First-principles data

cubic Cd3P8Si6 (space group P4332), share: 18
functional: PBE0 with 18% exact exchange
PBE0 gap (18% EXX): 2.52 eV